Computed values

According to LDA, trigonal Cl4Sb4Se3Te in P3m1 (-2.4% biaxial strain in the (0001) plane) has an average volume per atom of 26.5 A^3/atom. According to r²SCAN, Sc2Ni3MnGe4 in P-4m2 (remark: doubtful) has an average volume per atom of 15.2 A^3/atom. According to r²SCAN, orthorhombic LaNiSn2 in Cmcm (+1.6% biaxial strain in the (001) plane, other dimensions held) has a DOS near EF (about ±0.2 eV) of 0.453 states/eV per atom, an E(ε) − E(0) of 6.524 meV per atom and a mean biaxial stress (tension positive) of 2.744 GPa. At the r²SCAN level, tetragonal Hg2Mg3S5 in I-4m2 shows an elastic-constant Debye temperature TD of 236.5 K. According to CHGNet 0.3.0 (machine-learned potential), trigonal BaGeO8V2 in P-3m1 has an average volume per atom of 16.0 A^3/atom. At the PBEsol level, orthorhombic IrNi4 in Immm shows a magnetization M of 0.33 μB/atom. According to HSE06+BSE, cubic C4CuGaN4 in P-43m has a lowest direct exciton binding energy of 1.733 eV, an optical gap (lowest bright exciton) of 3.078 eV and a 589 nm refractive index with excitonic contributions included of 1.868. At the rev-vdW-DF2 level, triclinic C12H14N4O6Cd in P-1 (remark: doubtful: it includes the strain energy of another functional's geometry) shows a formation enthalpy of -0.41 eV atom⁻¹. At the r²SCAN level, tetragonal GeInMg2Sr in I4mm (at 3 GPa) shows an average volume per atom of 24.0 A^3/atom. At the MS-B86bl level, Li3VSSe3 in R3m shows a formation enthalpy of -1.03 eV atom⁻¹. According to HSE06, hexagonal Ba2CsKSb2 in P-6m2 has a calculated Eg^dir of 1.142 eV. According to PBEsol, cubic RhZn7 in Fm-3m has a mass density of 8.562 g cm⁻³, a mean nearest-neighbour (NN) spacing of 2.679 Å, a cell length a of 7.576 Å and an average distance from the Zn site to its 12 nearest neighbors of 2.679 Å. According to HSE06@PBE, monoclinic Cd5S5SeSn in Cm (on the lattice of Cd5ZnS5Se) has a calculated Eg^dir of 2.358 eV. At the PET-OMat-S (machine-learned potential) level, trigonal CaO6SeZr in P312 shows a bulk modulus B0 of 96 GPa. At the rVV10 level, C14H12O8S4 in P-1 (-1% biaxial strain in the (001) plane) (remark: doubtful) shows an average electron effective mass of 3.43 m₀. At the SG4 level, hexagonal NiSiZr in P-62m shows a DOS near EF (about ±0.2 eV) of 0.538 states/eV per atom.